AlAuTe2 in I-42d by DFT-LDA -> energy of formation -0.13 eV per atom
TiSrF6 in R-3m by DFT-LDA (remark: doubtful: it includes the strain energy of another functional's geometry) -> energy of formation -3.86 eV per atom